Computed values

PBEsol on HSE06 geometries gives a molybdenum-on-indium substitution next to the fluorine interstitial in bixbyite In2O3 (charge +1, spin 1/2, on the In site with 6 O at a mean 2.19 Å, about C1 symmetry, nucleus: Mo with 6 O at 1.85 to 2.18 Å and 1 F at 2.07 Å, part of the defect and with the most spin) (remark: transition-metal guests' couplings missed their lab check; the orbital term is left out, and may be large) an A_iso(⁹⁵Mo) of 61.4 MHz and a molybdenum-95 axial hyperfine coupling b (A∥ = a + 2b) of 31.1 MHz.